DFT results

According to optB88-vdW//rev-vdW-DF2, the reaction of adsorbed Al(CH$_{3}$)$_{2}$Cl with adsorbed CuI to form adsorbed Al(CH$_{3}$)$_{2}$ClI and an adsorbed copper atom on Al/Cu-terminated θ-CuAl$_{2}$(101) (remark: this method puts whole depositions too far uphill) has a reaction energy (each species adsorbed separately) of 0.34 eV.
At the PBEsol on r²SCAN+rVV10 geometries level, a shorted capacitor of polar (Pca21) ZrO2 (111) between Ru(0001) electrodes (6 cation planes thick, hcp Ru strained to fit the film, abrupt single-domain model, polarization counted from cubic fluorite, with 1/2 F added for each outermost cation at its top interface, polarized toward the top interface) (remark: the same calculation in HSE06 missed its lab check; rough, as the potential in the film isn't linear; the film became distorted at an interface) shows an electron barrier (interface that the polarization points away from) of 1.48 eV, an electron barrier (interface that the polarization points toward) of 1.67 eV, a hole barrier (interface that the polarization points away from) of 2.42 eV and a hole barrier (interface that the polarization points toward) of 2.24 eV.
According to r²SCAN, F-43m GaP containing 3.9×10²⁰ cm⁻³ of Zn_Ga defects (1.56% of Ga sites) (without spin-orbit coupling, periodic arrangement of neutral dopant atoms, undoped bulk r2SCAN cell dimensions) (remark: not checked against measurements) has a computed band gap of the undoped host of 1.851 eV.
According to GGA-PBEsol, Nb_6 on bare β-Mo$_{2}$N-type tetragonal W$_{2}$N(001) (not reacted with the substrate) (remark: the same calculation in r2SCAN+rVV10 missed its lab check; a larger cell may hold a lower, longer shape; rests on an intact structure that is metastable against reacting with the surface; the surface is metastable, as it has a lower form) has an energy of the heaped or upright form less the flat-lying form of 0.52 eV.